Crystal  Symmetry  Case  Functional  Remark  γ$_{surf}$ [J/m²]
TaPt$_{5}$ (010)  Cmmm, orthorhombic  5.9 Å film  EAM (force field)  -  1.9
KTlI$_{2}$ (11-20)  R-3m, rhombohedral  4.9 Å film  MACE-MPA-0 (machine-learned potential)  -  0.1
ZrPd$_{5}$Ag$_{2}$ (100)  I4/mmm, tetragonal  4.0 Å film  EAM (force field)  -  1.5
Cs$_{2}$Se (010)  Fdd2, orthorhombic  4.8 Å film  PBEsol  -  0.1
RhAl$_{8}$ (001)  I4/mmm, tetragonal  7.9 Å film  PBEsol  -  1.2
GdRu$_{2}$B$_{2}$ (010)  Fddd, orthorhombic  4.4 Å film  HSEsol  doubtful: it includes the strain energy of another functional's geometry  2.2
AuAg6Zn2  C2/m  (001) surface, 9.5 Å film  vdW-DF2  doubtful: it includes the strain energy of another functional's geometry  0.5
CsCo2S2  I4/mmm  (101) surface, 7.1 Å film  CHGNet 0.3.0 (machine-learned potential)  -  0.2